Simulation summary

According to r2SCAN+rVV10, a Hf atom (in Cl3HHfInO2; bonded to O and 3 Cl, and to O of the surface) of the adsorbed product of the step In-O-H* + HfCl4 → In-O-HfCl3* + HCl (earlier: InMe3 binds at O-H and loses Me as CH4, then H2O replaces the grafted group's Me with OH, releasing CH4 (twice)) on hydroxylated α-cristobalite SiO2(101) (single silanols, 4.9 OH/nm²) (adsorbate coverage of 0.61 per nm²) (remark: the product may have lower forms) has a hafnium–oxygen bond length of 1.85 Å, a shortest Hf–Cl bond of 2.33 Å, a distance from Hf to its farthest bonded Cl neighbor of 2.52 Å, a hafnium–oxygen bond distance to the surface of 2.27 Å and a z − z(top heavy atom of the adsorbate-free surface) of 1.8 Å.